Computed values

| formula | symmetry | case | method | remark | result |
|---|---|---|---|---|---|
| asymmetric 61.9° grain boundary (1 -5 5)/(-7 -1 1) (Σ17) in L12 Al3Li | - | - | RPBE | not checked against measurements; sensitive to the k-points | grain boundary energy 0.4 J/m² |
| InGaZnO₄ | P2/m | tin-vacancy pair (SnGa–VO), with its cations ordered, on the O site with 2 Ga + 2 Zn neighbours at a mean 1.99 Å, net spin 1 μB at charge +2 and 0 μB at charge +1 | HISS | one charge is never the lowest (negative U); the pair isn't bound at some charges; such values missed their lab check | emission width at 0 K (electron capture at charge +2) 0.45 eV |
| polar o-HfO₂ with 6.25% of the cations replaced by Bi and 1.56% of the O sites left vacant as compensation | - | stress-free, one quasi-random Hf30Bi2O63 cell, uniform polarization reversal with the polar and spacer layers swapping roles | HSE06 on r²SCAN+rVV10 geometries | - | calculated band gap (at the transition state) 3.95 eV |
| Ti vacancy in amorphous Ti₄₇N₃₃O₂₀ | - | mean over sites | PBEsol on r²SCAN geometries | not checked against measurements; a learned potential made the glass; sites were chosen for an easy hop of the host's atom | formation energy (against bulk Ti) 2.65 eV |
| 2H-MoSe₂ (space group P63/mmc) doped with 2.0×10²¹ cm⁻³ bromine occupying 6.25% of the selenium sites | - | bulk layered crystal, periodic array of neutral dopants, at the undoped r2SCAN+rVV10 lattice, site symmetry 3m | r²SCAN+rVV10 | not checked against measurements | mean nearest-neighbor distance of Br 2.640 Å; displacement of Br from the lattice site 0.11 Å; mean nearest-neighbor distance of the replaced atom in the undoped host 2.530 Å |
| hydroxylated α-Al₂O₃(0001) (15.3 nm⁻² bridging OH) with 5.1 nm⁻² of the OH exchanged for F | - | 1.37 nm² cell | RPBE//r²SCAN+rVV10 | - | shift of the vacuum level from the unmodified surface (against the potential deep in the slab) 1.10 eV |
| the reaction Ru(hfac)* → Ru* + hfac* on Ru(0001) | - | hfac: hexafluoroacetylacetonate | RPBE//rev-vdW-DF2 | an earlier saddle may be higher | activation barrier from the adsorbed reactant 0.20 eV |
| Si | - | manganese substitutional (MnSi), net spin 3 μB at charge 0 and 4 μB at charge -1 | r²SCAN + one-dimensional multiphonon theory with HSE06 coupling | may be a broken-symmetry spin state; the carrier changes its orbital on the way; from an extrapolated curve; other routes probably dominate; such values missed their lab check badly, and real capture can be far faster | direct multiphonon capture cross-section at 300 K (electron capture at charge 0) 1.2e-17 cm² |
| gas-phase reaction Pd(hfac)2 + H2 → PdH(hfac) + Hhfac | - | hfac: hexafluoroacetylacetonato | transition-state theory on ωB97M-V | not checked against measurements; the saddle lies below the separated products; oxidative addition wasn't searched | log10 of the rate per molecule in s⁻¹ under 100 Pa of the co-reactant (200 °C) -5.6; log10 of the rate per molecule in s⁻¹ under 100 Pa of the co-reactant (300 °C) -3.7; log10 of the rate per molecule in s⁻¹ under 100 Pa of the co-reactant (400 °C) -2.4 |
| Σ3 (111)[1-10] symmetric tilt grain boundary in fluorite CoSi2 | - | - | RPBE | not checked against measurements; may include another fault beside the boundary; a lower structure may exist; the cut leaves faces that lie above the crystal's plain ones | work of separation 2.42 J/m² |
| Zr₅Sb₃P | P6₃/mcm | r2SCAN structure | HSE06 + Boltzmann transport with a constant relaxation time | the same calculation in r2SCAN missed its lab check on Hall coefficients for a constant mean free path | ordinary weak-field Hall coefficient at 295 K (negative if electron-like) (field along a) -4.30 ×10⁻¹⁰ m³/C; ordinary weak-field Hall coefficient at 295 K (negative if electron-like) (field along c) -13.1 ×10⁻¹⁰ m³/C; ordinary weak-field Hall coefficient at 295 K (negative if electron-like) (averaged over directions) -7.24 ×10⁻¹⁰ m³/C |
| amorphous InGaZnO_x (In/Ga/Zn molar ratio 10/1/1) | - | O atom (neighbours In at 2.06 Å (which has 5 O), In at 2.09 Å (6 O), In at 2.10 Å (5 O)), defect-free, quenched sample 1 | HSE06 ΔSCF on r²SCAN geometries | not checked against measurements; a learned potential made the glass | core-level O 1s binding-energy shift (relative to its element's mean in the defect-free film) 0.01 eV |
| W(110) with adsorbed CH₃N(CH)CH₃ | - | - | RPBE//rev-vdW-DF2 | the same calculation in rev-vdW-DF2 missed its lab check | formation energy (against CH4(g), NH3(g) and H2(g)) 3.14 eV |
| MgO | - | vacancy-vacancy pair (VMg–VMg), charge -2, spin 1, about D2h symmetry, nucleus: O with 5 Mg at 2.01 to 2.06 Å, 3.16 Å from the atom with the most spin, mean of 4 alike | PBEsol on HSE06 geometries | - | isotropic ¹⁷O hyperfine coupling a -2.07 MHz; axial ¹⁷O hyperfine coupling b (A∥ = a + 2b) -4.67 MHz; quadrupole coupling eQVzz/h of ¹⁷O 0.32 MHz; net spin on the atom (in its Voronoi cell) 0.077 electrons |
| wurtzite-phase AlN(0001) film with top and bottom IrAl(110) electrodes shorted together | - | 8 cation planes thick, CsCl-type IrAl strained to fit the film, abrupt single-domain model | r²SCAN+rVV10 | not checked against measurements; the electrode is strained by up to 5.8%; sensitive to the k-mesh | electric displacement field in the film's middle 135.4 μC/cm² |
| substitutional H on an O site in amorphous gallium zinc oxide (Ga/Zn = 2/1) | - | charge -1, with H bonded to Ga at 1.54 Å, Zn at 1.98 Å, and 2.37 Å from the nearest O | r2SCAN | a learned potential made the glass; this method's wavenumbers just missed their lab check | highest harmonic wavenumber of H 1995 cm-1; Bader charge of H -0.38 e |
| La6Pd13Zn4 | Im-3m | r2SCAN structure | HSE06 + Boltzmann transport with a constant mean free path | the same calculation in r2SCAN missed its lab check | ordinary weak-field Hall coefficient at 295 K (negative if electron-like) 1.78 ×10⁻¹⁰ m³/C |
| reaction in water in which HO₂⁻ oxidizes the Ge–Si bond of Ge(OSiH₃)₃-SiH₃ (a molecular model of SiGe underneath its native oxide) | - | 3 further explicit waters, etchant at 1 mol/L, multistep oxidation | ωB97M-V/C-PCM//B3LYP-D4 | this method missed its lab check | Gibbs energy of the product complex relative to the separated reactants (25 °C) -484.7 kJ/mol |
| Ir(acac)3 adsorbed on Ir(111) precovered with 3.7 NH per nm² | - | 1.61 nm² cell, acac: acetylacetonate | r²SCAN+rVV10//rev-vdW-DF2 | the same calculation in rev-vdW-DF2 missed its lab check on clean surfaces; the search may have missed a lower arrangement of the layer | adsorption energy (negative if bound) -1.47 eV |
| AlN(0001) with 75% F coverage relative to the top-layer Al sites | - | surface Al atom (bonded to 3 N, and to Cl of the adsorbate; 1.7 Å below the adsorbate-free surface's top heavy atom) beside reacted AlMe2Cl (split into C2H6Al (on Al and F) and Cl (on Al)), coverage 1.00 per nm² | r²SCAN ΔSCF on r²SCAN+rVV10 geometries | its lab check passed, but had no case like this; the slab has an unscreened polarization field; the slab's own field lowers the top's lines by roughly 0.55 eV against the substrate's; its calibration, in a metal, may not carry over; other products may be lower | core-level Al 2p3/2 binding energy (from the vacuum level of the adsorbate-free surface, calibrated to one measured line) 79.92 eV |
| MnP-type RhSi(011) slab in which one Rh atom 3.3 Å below the Si-terminated surface is replaced by Br | - | axes b < a < c | r²SCAN+rVV10 on rescaled rev-vdW-DF2 geometries | the same calculation in rev-vdW-DF2 missed its lab check on pure metals; a whole plane shifted sideways, so it may depend on the slab's size; metastable, as a structure with a displaced host atom lies lower | substitution energy (Br taken from gaseous HBr minus ½ H2, Rh returned to solid Rh) 5.23 eV |
| the reaction Ta(NH)Cl* → TaNCl* + H* on N-terminated ε-TaN(10-11) | - | - | r²SCAN+rVV10//rev-vdW-DF2 | the same calculation in rev-vdW-DF2 missed its lab check | activation barrier from the adsorbed reactant 0.84 eV |
| reaction cyclo[CH(Si)CHCHCHCH]* → (Cp)* + Si* on Si-terminated NiSi2(111) | - | - | r²SCAN+rVV10//rev-vdW-DF2 | not checked against measurements | reaction energy (each species adsorbed separately) -0.05 eV |
| NH3 adsorbed on Al/Ni-terminated NiAl(110) | - | - | optB88-vdW//rev-vdW-DF2 | the same calculation in rev-vdW-DF2 missed its lab check | adsorption energy (negative if bound) -0.88 eV |